Compound, Case, Theory, Remark, Result
monoclinic HfO2, "substitutional Ir on the Hf site, M_tot = 1 μ_B at q = 0, M_tot = 0 μ_B at q = -1", r2SCAN meta-GGA, "the host also self-traps holes; such barriers missed their lab check, and real ones can be far lower", "nonradiative hole capture barrier in the Marcus approximation, charge state -1 before capture 0.43 eV"
diamond cubic Si, "W interstitial, M_tot = 1 μ_B at q = +1, M_tot = 0 μ_B at q = 0", HSE06 hybrid DFT, "other motions may carry the capture; such barriers missed their lab check, and real ones can be far lower", "Eb (Marcus), electron capture, q = +1 1.32 eV"